Simulation summary

* the reaction CH3C(O)2CC(CH)O* → CH3C(O)O* + CHC(C)O* on Ru(10-15): optB88-vdW//rev-vdW-DF2 (remark: not checked against measurements) reaction energy (each species adsorbed separately) -0.95 eV
* the reaction CHCCHCHCC* → CCCHCHCC* + H* on Mo(110): rev-vdW-DF2 (remark: not checked against measurements) reaction energy (each species adsorbed separately) 0.05 eV